At the PET-MAD-S 1.6 (machine-learned potential) level, Hf3RhAu2Al3 in P-62m shows a bulk modulus of 147 GPa.
According to PBEsol+DMFT, LaY2Fe2Ni7 in C2 has a largest long-lived d-shell local moment in the paramagnetic state of 2.026 μ_B and a largest instantaneous d-shell moment m_inst of 2.436 μ_B.
According to MACE-MPA-0 (machine-learned potential), a neutral missing N atom (site 4 of 5) in GaAl5N5P in Cm (36-atom supercell, referenced to the pure elements) has a formation enthalpy of 5.22 eV.
According to r²SCAN, neutral interstitial O in Ga5AlN6 in Pmm2 (48-atom supercell, referenced to the pure elements) has a formation enthalpy of 1.79 eV.